{"compound": "Fm-3m Fe3Si(100) on P4mm PbTiO3(100)", "method": "r²SCAN+rVV10", "remark": "this method failed a lab check: work of separation", "work of separation [J/m²]": 2.93}
{"compound": "LiF(001) covered by Cu3Au(111)", "method": "r²SCAN+rVV10", "remark": "this method failed a lab check: a work of adhesion's change between two substrates", "work of separation [J/m²]": 0.370, "work of adhesion (at most twice the metal's surface energy) [J/m²]": 0.375, "contact angle [degrees]": 140}
{"compound": "Pm-3m MgPd(110) on Fd-3m Ge(110)", "method": "r²SCAN+rVV10", "shortest distance across [Å]": 2.48, "interface dipole [eV]": -0.626}
{"compound": "rhombohedral Ba3As2O8(01-12) on a cubic Ge(110) substrate", "method": "r²SCAN+rVV10 with HSE06 band edges", "valence offset (film less substrate) [eV]": -4.25, "conduction offset (film less substrate) [eV]": 1.35}
{"compound": "c-BN(110)/tetragonal PdS(101) interface", "method": "r²SCAN+rVV10", "work of separation [J/m²]": 1.02, "shortest distance across [Å]": 1.97, "interface dipole [eV]": 0.509}
{"compound": "Cd5SeS4", "space_group": "R3m", "method": "HSE06 hybrid DFT", "computed least direct gap [eV]": 1.68, "computed band gap with spin-orbit coupling [eV]": 1.56}
{"compound": "bilayer with CH on top of PbFI", "method": "r²SCAN+rVV10 with HSE06 band edges", "remark": "this method failed a lab check: barrier for holes", "hole barrier from the lower sheet into the upper [eV]": -1.62}
{"compound": "cubic CuBr(110)/orthorhombic Sr3As4(010) interface", "method": "r²SCAN+rVV10", "work of separation [J/m²]": 0.742, "shortest distance across [Å]": 2.26, "interface dipole [eV]": 1.21}
{"compound": "bilayer with WSeS on top of MoSe2", "method": "r²SCAN+rVV10 with HSE06 band edges", "electron barrier from the lower sheet into the upper [eV]": -0.155}
{"compound": "monoclinic NbAs2(001)/monoclinic MgGeO3(010) interface", "method": "r²SCAN+rVV10", "shortest distance across [Å]": 2.21, "interface dipole [eV]": 0.442}
{"compound": "cubic AlP(111)A on a tetragonal TeO2(110) substrate", "method": "r²SCAN+rVV10 with HSE06 band edges", "valence offset (film less substrate) [eV]": 1.34, "conduction offset (film less substrate) [eV]": -0.522}
{"compound": "Pnma Cd2GeAs4(101) on C2/c Bi2Ti4O11(100), fit 2", "method": "r²SCAN+rVV10", "work of separation [J/m²]": 0.319, "shortest distance across [Å]": 1.88, "interface dipole [eV]": 0.244}
{"compound": "cubic LaPb3(110)/fcc Cu(110) interface, lattice match 3", "method": "r²SCAN+rVV10", "work of separation [J/m²]": 2.14, "shortest distance across [Å]": 2.68, "contact potential [eV]": -1.25}
{"compound": "HfO2 covered by RuW", "method": "r²SCAN with HSE06 band edges", "remark": "a learned potential made the glass; doubtful", "hole barrier [eV]": 3.78}
{"compound": "Mn3Fe3Ga2", "space_group": "Pmmm", "method": "r2SCAN meta-GGA", "computed band gap [eV]": 0.00}
{"compound": "baddeleyite-type HfO2(111) covered by Pt(111)", "method": "r²SCAN+rVV10 with HSE06 band edges", "electron barrier [eV]": 2.61, "experimental value": "Pt on HfO2: Schottky barrier for electrons 3.3 eV (film, from band gap minus valence band offset, XPS)"}